Simulation summary

When a (10-10) slab of TaIrAl in P-62m (d_slab = 19.3 Å) is calculated with MVS, the electronic density of states near the Fermi level (within about 0.2 eV) is 0.492 states/eV per atom.